DFT results

[rev-vdW-DF2] tetragonal Cd₃Se₂SnTe₂ in P4mm: formation enthalpy = -0.37 eV per atom
[DFT-r2SCAN] Ge4InBi3Te10 in Pm (remark: doubtful: the gap is so narrow that the bands may be inverted): electron effective mass m* = 0.89 m0
[DFT-PBEsol] orthorhombic MoO₉W₂ in Cmmm: formation enthalpy = -2.10 eV per atom
[DFT (LDA)] hexagonal GePb in P6₃mc, +0.75% biaxial strain in the (11-20) plane: cell volume per atom = 29.5 A^3/atom